Calculated properties

r2SCAN run on Au3Nb4 (P6/mmm) finished: electronic DOS in a window of about ±0.2 eV centered on the Fermi energy = 0.906 states/eV per atom, GH = 69.37 GPa, E_Hill = 185.7 GPa, second-order elastic constant C11 = 278.7 GPa, second-order elastic constant C12 = 181.1 GPa, second-order elastic constant C13 = 117.6 GPa
MS1 run on Ni2PdPt2Co3 (Pmmm) finished: electronic DOS in a window of about ±0.2 eV centered on the Fermi energy = 0.671 states/eV per atom, spin polarization near the Fermi level = -45.21 %, maximum spin magnetic moment on a single atom = 2.083 μB
r2SCAN run on PtCo3 (I4/mmm) finished: electronic DOS in a window of about ±0.2 eV centered on the Fermi energy = 0.887 states/eV per atom, spin polarization near the Fermi level = -69.68 %, maximum spin magnetic moment on a single atom = 2.008 μB
PBEsol run on Ag8V (I4/mmm), in the VPt8 lattice finished: electronic DOS in a window of about ±0.2 eV centered on the Fermi energy = 0.638 states/eV per atom, spin polarization near the Fermi level = 42.41 %, maximum spin magnetic moment on a single atom = 2.389 μB
vdW-DF2 run on TiCoFe4 (F-43m) (remark: doubtful) finished: electronic DOS in a window of about ±0.2 eV centered on the Fermi energy = 1.456 states/eV per atom, spin polarization near the Fermi level = -35.42 %, maximum spin magnetic moment on a single atom = 1.782 μB
HSE06 run on TaU2 (P6/mmm) finished: electronic DOS in a window of about ±0.2 eV centered on the Fermi energy = 0.961 states/eV per atom, avg. Fermi velocity vF = 3.388 10⁵ m/s
MS1 run on Ba2CaTaO6 (C2/m), -0.5% biaxial strain in the (001) plane finished: electronic DOS in a window of about ±0.2 eV centered on the Fermi energy = 0.937 states/eV per atom, E(ε) − E(0) = 0.484 meV per atom, mean in-plane stress (negative in compression) = -0.827 GPa
vdW-DF run on InPdZrLi (P4/nmm), in the LiZrNiIn lattice finished: electronic DOS in a window of about ±0.2 eV centered on the Fermi energy = 0.569 states/eV per atom
OFR2 run on PdRhTi6 (Pm-3) (remark: doubtful: the average over energy may be far from the value at the Fermi level itself, and can even change the other way) finished: electronic DOS in a window of about ±0.2 eV centered on the Fermi energy = 1.411 states/eV per atom
PBEsol run on RuPd3Ge2Si2 (P4mm), +1.5% biaxial strain in the (001) plane finished: electronic DOS in a window of about ±0.2 eV centered on the Fermi energy = 0.249 states/eV per atom, spin polarization near the Fermi level = 21.51 %, maximum spin magnetic moment on a single atom = 0.480 μB, E(ε) − E(0) = 4.620 meV per atom, mean in-plane stress (negative in compression) = 3.550 GPa
TPSS run on Sc4Pt3Zn (P4/mmm) finished: electronic DOS in a window of about ±0.2 eV centered on the Fermi energy = 0.582 states/eV per atom
PBEsol run on Au2Ag5 (C2/m), (100) biaxial strain, ε∥ = +2%, ε⊥ = 0 finished: electronic DOS in a window of about ±0.2 eV centered on the Fermi energy = 0.272 states/eV per atom, E(ε) − E(0) = 11.08 meV per atom, mean in-plane stress (negative in compression) = 5.057 GPa
MS2 run on NiTaHf2Si4 (Pmm2) finished: electronic DOS in a window of about ±0.2 eV centered on the Fermi energy = 0.505 states/eV per atom
r2SCAN run on NdAuIn3 (I4mm), on the lattice of NdCuIn3 finished: electronic DOS in a window of about ±0.2 eV centered on the Fermi energy = 1.088 states/eV per atom, spin polarization near the Fermi level = 70.75 %, maximum spin magnetic moment on a single atom = 2.957 μB
PBEsol run on Ta3B2 (P4/mbm), +0.5% [100] uniaxial strain finished: electronic DOS in a window of about ±0.2 eV centered on the Fermi energy = 0.266 states/eV per atom, E(ε) − E(0) = 0.404 meV per atom, σ (uniaxial, tension positive) = 2.459 GPa
r2SCAN run on CoFe2Ni5 (Cmmm) finished: electronic DOS in a window of about ±0.2 eV centered on the Fermi energy = 0.500 states/eV per atom, spin polarization near the Fermi level = -48.15 %, maximum spin magnetic moment on a single atom = 3.028 μB